formula, space group, theory, remark, ΔE_mix vs. Pmm2 Co₃Fe₂Ni and Pmm2 Co₃Fe₂Pt [meV atom⁻¹]
Co₆Fe₄NiPt, Fmm2, r²SCAN, doubtful: it includes the strain energy of another functional's geometry, -1.104